First-principles data

Formula, Space group, Case, Theory, Remark, "Activation energy for vacancy-mediated diffusion at equilibrium, referenced to the most stable site [eV]"
tungsten (W), Im-3m, Co impurity, PBEsol on r2SCAN geometries, the same calculation in r2SCAN missed its lab check on differences between solutes, 4.85